DFT results

zirconium diselenide (R-3m, #166), +1.5% biaxial strain in the (0001) plane by PET-OMat-S+D3(BJ) (machine-learned potential) => strain energy 4.108 meV atom⁻¹, average in-plane normal stress (+ tensile, − compressive) 1.748 GPa
Mg2Zn2SSe3 (R3m), on the lattice of Cd2Zn2SSe3 by GW (G0W0@HSE06) => computed lowest direct bandgap 3.177 eV
Cu3Zn2Al (Cmmm, #65), on the lattice of Au3Zn2Al by DFT (PBEsol) => lowest ω_opt(Γ) (< 0 if imaginary) -26.32 cm^-1
Y2CN2O2 (P63/mmc) by AM05 => direction-averaged optical dielectric constant 4.064, n_∞ (orientational average) 2.016, signed birefringence (n_ε − n_ω) 0.315